When NiFeS2 in P-4m2 is calculated with HISS, the largest single-site spin moment (m_max) is 3.594 μB.
When ZnPbAs2 in I-42d (under 2 GPa pressure) is calculated with DFT (r2SCAN), the V/N is 25.8 A^3/atom.